Calculated properties

rev-vdW-DF2 gives (CH3)3CN-covered Mo/Si-terminated tetragonal MoSi2(110) (in-plane cell area 1.61 nm²) (remark: not checked against measurements; a forced packing, past saturation) an adlayer energy of formation normalized per adsorbate, 3.7 adsorbates per nm², reference gases CH4, NH3 and H2 of 2.23 eV.